KCaP (P-62m, #189) was studied in PBEsol, where its volume equals 27.1 Å³/atom.
SrIrGe₃ (Fmm2, #42) was studied in SG4, where its volume equals 19.8 Å³/atom.